GW (G₀W₀@LDA) gives cubic SrTiO3 [Pm-3m, no. 221] a computed E_gap of 3.3 eV. In experiments on it, the band gap is 3.2 eV (bulk). DFT (PBEsol) predicts that PbGeO2 [Cmc2_1, no. 36] has a computed E_gap of 1.5 eV.